Calculated properties

## zinc blende aluminum arsenide in F-43m, cubic, Ir_{Al}
r2SCAN with HSE06 band edges results
highest stable charge: 2 e
lowest stable charge: -1 e

## amorphous InGaZnO4 with 6.9 OH per nm², tricarbonyl(trimethylenemethane)ruthenium adsorbed on a full inhibitor layer of butanethiol (bound by BuSH + OH* → C4H9S* + H2O; 5.2 per nm²), 1.16 nm² cell, gas at 10 Pa
transition-state theory on r2SCAN+rVV10 results
remark: not checked against measurements; one patch of a glass that a learned potential made; the slab has a lower form; with estimated vibrations
log10 of the equilibrium fractional coverage by the intact molecule, ignoring reactions (250 °C): -9.2

## Rh6 cluster on Cu(100), without surface reaction
RPBE results
remark: the same calculation in r2SCAN+rVV10 missed its lab check
energy of the heaped or upright form less the flat-lying form: 0.98 eV

## gas-phase reaction BMe2(NEt2) → BHMe2 + EtN=CHMe
ωB97M-V//PBE0-D3(BJ) results
remark: not checked against measurements
activation enthalpy at 298 K (one step): 230.4 kJ/mol
Gibbs energy of activation at 298 K and 1 bar (one step): 232 kJ/mol
Gibbs energy of activation at 500 K and 1 bar (one step): 232 kJ/mol
Gibbs energy of activation at 700 K and 1 bar (one step): 231 kJ/mol

## gas-phase reaction InCl3(AsH3) → InCl3 + AsH3
a collision-limit estimate on PBE0-D3(BJ) results
remark: not checked against measurements
log10 of an upper bound on the high-pressure rate constant in s⁻¹ (200 °C): 10.3
log10 of an upper bound on the high-pressure rate constant in s⁻¹ (300 °C): 11.5
log10 of an upper bound on the high-pressure rate constant in s⁻¹ (400 °C): 12.3

## N substituting for O, with H added, near the a-Al2O3/a-InGaZn4O7 interface, 6.4 Å deep in a-InGaZn4O7, measured from interface 1
HISS results
remark: one site in one model; includes a wider rearrangement of the stack; its depth differs with its charge; not checked against measurements
binding energy (positive if bound) relative to a free H atom (charge +3 before and after): 4.11 eV
binding energy (positive if bound) relative to a free H atom (Fermi level at mid-gap of amorphous InGaZn4O7): 4.07 eV

## reaction in water in which H2O2, acting with HF, oxidizes the Si–Ge bond of SiH2(GeH3)-GeH3 (a molecular model of SiGe), +3 explicit H2O, [preassociated etchant] = 1 M, one-step oxidation
LC-ωPBE-D3(BJ)/SMD//B3LYP-D4 results
remark: this method missed its lab check; ωB97M-V's barriers for Ge and SiGe are far above those from measured etch rates
Gibbs energy barrier at 25 °C (largest rise from the reactants or any minimum reached first): 153.3 kJ/mol
log10 of the Eyring rate per bond in s⁻¹ (25 °C, 1 mol/L of preassociated etchant): -14.1

## Si(110) with top-site H termination (one H per top Si atom) and 4.8 F per nm² substituted for H, reaction H(surface) + HF(g) → F(surface) + H2(g), surface unit cell of 1.25 nm²
r2SCAN+rVV10 results
remark: this method missed its lab check on metals
mean reaction energy (from zero up to this coverage): -1.01 eV
mean reaction energy (from 2.4 per nm² up to this coverage): -1.00 eV

## antiferrodistortive strontium titanate, V_{Ti}, charge -4, atom: Sr with 12 O at 2.57 to 2.98 Å, 3.2 Å from the defect
HSE06 ΔSCF on r2SCAN geometries results
remark: such values missed their lab check, which had only other elements
core-level Sr 3d binding-energy shift (relative to the perfect crystal): 0.05 eV

## Cu migration along the hcp Ru (11-23)[1-100] symmetric tilt GB
r2SCAN meta-GGA results
remark: this method missed its lab check
segregation energy from its most stable site in bulk Ru (negative if bound): -0.68 eV

## reaction Ti(CH3CH(CH3)O)3(NH3)* → Ti(CH3CH(CH3)OH)(CH3CH(CH3)O)2(NH2)* on N/Ti-terminated TiN(100)
rev-vdW-DF2 results
N-H distance in the transition state (breaking bond): 1.43 Å
O-H distance in the transition state (forming bond): 1.15 Å
magnitude of the transition state's imaginary frequency (rigid slab): 783 cm-1
net Bader charge on the adsorbate in the transition state: -0.33 e
zero-point correction to the forward barrier: -0.12 eV

## Si dangling bond (backed by two N and one O) with added F near the interface of Si4O5N2 on Si(001), 4.1 Å deep in a-Si4O5N2, measured from interface 1
HISS results
remark: one site in one model; the site was built around H, so may be tight; a lower structure may be missing; not checked against measurements
passivation reaction energy (negative if exothermic) exchanging atoms with F2 molecules (Fermi level at mid-gap of Si): -4.95 eV
passivation reaction energy (negative if exothermic) from HF, releasing 1/2 H2 (Fermi level at mid-gap of Si): -1.91 eV

## thermal ALD of Rh on Rh(211) from Rh(acac)(CO)2, then O3, doses: 10 Pa for 2 s then 100 Pa for 10 s, with 5 s purges, acac: acetylacetonate
a mean-field microkinetic model on optB88-vdW//rev-vdW-DF2 (worse than guessing on published processes) results
remark: this model missed its lab check; every site acts as a step edge in the model; the precursor already loosens a ligand as it lands; the model has no sink for the precursor's carbon, so any that stays limits growth; saturation is unsure, as dense layers rebuild the surface
lowest temperature of the ALD window (scanned from 50 to 400 °C): 75 °C

## process RuO2H2(g) + e⁻ → RuO2H(g) + H⁺(g) + 2e⁻
CCSD(T)//ωB97X-D3(BJ) results
remark: not checked against measurements; some of this molecule's thresholds have a large triples correction
thermochemical threshold energy at 0 K: 16.63 eV

## Mo(s) formation from Mo(PF3)6(g) and 6 H2(g) with 4 PF3(g), 2 PH3(g) and 6 HF(g) as by-products
r2SCAN+rVV10//rev-vdW-DF2 results
remark: this method missed its lab check, putting depositions too far uphill
electronic reaction energy: 7.16 eV
reaction free energy with each gas at 1 bar (200 °C): 2.77 eV
reaction free energy with each gas at 1 bar (300 °C): 1.84 eV
reaction free energy with each gas at 1 bar (400 °C): 0.93 eV

## reaction [Cu(H2O)6]²⁺ + C4H13N3 ⇌ [Cu(C4H13N3)(H2O)2]²⁺ + 4 H2O in aqueous solution, ligand, in any protonation state: diethylenetriamine
ωB97M-V/C-PCM//B3LYP-D4 with no outer waters results
remark: the same calculation in ωB97M-V/SMD missed its lab check
log10 of the binding constant at 25 °C: 31.3

## α-cristobalite SiO2(101) with 4.9 single silanols per nm², C atom (bonded to 3 H and Al; C-Al 1.96 Å) of intact adsorbed AlMe2Cl, coverage 0.61 per nm²
PBEsol ΔSCF on r2SCAN+rVV10 geometries results
remark: not checked against measurements
core-level C 1s binding-energy shift (relative to C bonded to 3 H and Al in gaseous AlMe2Cl): -0.92 eV

## loss of iodine to the surface, cyclo[CH(SiI)CHCHCHCH]* → cyclo[CH(Si)CHCHCHCH]* + I*, on Ni-terminated δ-Ni2Si(100) (axes b < a < c)
r2SCAN+rVV10//rev-vdW-DF2 results
remark: the same calculation in rev-vdW-DF2 missed its lab check
activation barrier from the adsorbed reactant: 0.20 eV

## pair of neutral Al and Ru atoms in vacuum, lowest state identified, atoms colliding head-on, vs. initial relative kinetic energy
scalar-relativistic LDA results
remark: not checked against measurements
distance of closest approach (at 1000 eV): 0.513 Å
distance of closest approach (at 3000 eV): 0.3444 Å

## HF + Si(OH)(SiH3)3 → SiF(SiH3)3 + H2O (in water), purely implicit solvation in pure water, undissociated molecules at 1 M
DLPNO-CCSD(T)/CBS//B3LYP-D4 plus ωB97M-V/SMD solvation results
remark: checked against only a few measurements; the continuum hydrates HF too weakly
Gibbs energy of reaction at 25 °C: -30.8 kJ/mol

## V_O near the a-Al2O3/a-SiO2 interface, 5.4 Å into the a-Al2O3 layer from interface 2, bonded to 2 Al, E_F at E_V(a-Al2O3), reference: O2 molecules
r2SCAN meta-GGA results
remark: one site in one model; a nearby site is lower; a lower state of another sort isn't counted; includes a wider rearrangement of the stack; not converged with the cell's size; a lower structure may be missing; not checked against measurements
formation energy (charge +2): -0.83 eV

## HN(CH3)2* on Co(0001)
detailed balance with unit sticking on r2SCAN+rVV10//rev-vdW-DF2 results
remark: the same calculation in rev-vdW-DF2 missed its lab check on binding energies
log10 of the desorption rate constant in s⁻¹ (200 °C): 4.6
log10 of the desorption rate constant in s⁻¹ (300 °C): 6.7
log10 of the desorption rate constant in s⁻¹ (400 °C): 8.1

## titanium monosilicide in Pnma, orthorhombic, freestanding [100]-oriented nanowire, 0.42 nm in diameter,, 6-atom Ti3Si3 repeat unit, axial transport at 300 K
RPBE on rescaled r2SCAN geometries results
remark: not checked against measurements; partly reconstructed from the ideal cut; gapped, so only thermal carriers conduct and the value is very unsure
ballistic conductance: 0.0068 G₀
ballistic conductance per cross-sectional area: 0.0038 ×10¹⁵ S/m²
ratio to the bulk's ballistic conductance per area: 0.0156
ratio to the bulk's conductivity (at the same constant relaxation time): 0.0058

## gaseous CH2FCH2, name: 2-fluoroethyl radical
B2GP-PLYP-D3(BJ)//ωB97X-D3(BJ) results
remark: not checked against measurements
vertical ionization energy: 9.21 eV
adiabatic ionization energy (the cation is rearranged): 7.70 eV
vertical electron affinity: 0.00 eV
adiabatic electron affinity (the anion is in loosely held pieces): 1.83 eV
anion vertical detachment energy (the anion is in loosely held pieces): 3.88 eV

## amorphous In-Ga oxide (In:Ga = 1:2), In atom (with a share of the trapped electrons; neighbours O at 2.12, 2.17, 2.26 and 2.37 Å; nearest metal In at 2.77 Å; 2.68 Å from the defect) at interstitial H (charge -1; as a hydroxyl; nearest metals Ga at 2.3 Å, Ga at 2.5 Å, In at 2.7 Å, Ga at 2.9 Å and In at 3.1 Å)
r2SCAN ΔSCF results
remark: not checked against measurements; a learned potential made the glass; metals trap two of the electrons, and in HSE06 such forms are almost never as stable as charge +1; without the cell's charged background, about 0.2 eV higher per unit of positive charge
core-level In 3d binding-energy shift (relative to its element's mean in the defect-free film): -0.09 eV

## gas-phase dissociative electron attachment e⁻ + 1-C6H12 → CH2CHCH2CH2CH2 + CH3⁻, parent molecule: 1-hexene
B2GP-PLYP-D3(BJ)//ωB97X-D3(BJ) results
remark: not checked against measurements
thermochemical threshold energy at 0 K: 3.72 eV

## α-Al2O3 in R-3c, Mg on Al's site next to interstitial H, charge +2, spin 1, about C1 symmetry, nucleus: Al with 6 O at 1.83 to 2.00 Å, 3.26 Å from the atom with the most spin
HSE06 hybrid DFT results
quadrupole coupling eQVzz/h of ²⁷Al: -2.56 MHz
field-gradient asymmetry η: 0.40
net spin on the atom (in its Voronoi cell): -0.009 electrons
net s spin on the atom (in its PAW sphere): -0.003 electrons
net p spin on the atom (in its PAW sphere): -0.005 electrons
net d spin on the atom (in its PAW sphere): -0.001 electrons

## [In(H2O)6]³⁺ + C3H10N2 ⇌ [In(C3H11N2)(OH)(H2O)4]³⁺ + H2O in water, ligand, in any protonation state: 1,3-diaminopropane
r2SCAN-D4/SMD//B3LYP-D4 with 12 explicit outer waters results
remark: the same calculation in ωB97M-V/SMD missed its lab check; the method's mean absolute error on like measurements is 1.9 log units
log10 of the binding constant at 25 °C: 12.2

## baddeleyite-type (P21/c) Hf0.5Zr0.5O2 with 1.56% of O sites left empty and no charge compensation of the vacancies, polar-phase (111) in-plane lattice, ε_∥ = +2%, this phase in its lowest-energy epitaxial orientation, single quasirandom Hf16Zr16O63 supercell
r2SCAN+rVV10 results
volume per cation site: 33.46 Å³
mean in-plane stress (positive if tensile): -2.0 GPa

## diffusion of the Al self-interstitial along the Σ7 (321)[-111] symmetric tilt grain boundary in CsCl-type NiAl
DFT (PBEsol) results
remark: not checked against measurements
migration barrier (along [-111]): 1.02 eV

## an isolated pair of neutral P and Sc atoms, lowest electronic state found, relative to the separate atoms
scalar-relativistic CCSD(T) results
remark: not checked against measurements; less sure, as one determinant describes the pair poorly
interaction energy (0.3 Å apart): 2746.5 eV
interaction energy (1.3 Å apart): 19.71 eV

## gas-phase dissociative electron attachment e⁻ + GaMe2Cl → GaMe2⁻ + Cl
B2GP-PLYP-D3(BJ)//ωB97X-D3(BJ) results
remark: not checked against measurements
thermochemical threshold energy at 0 K: 3.77 eV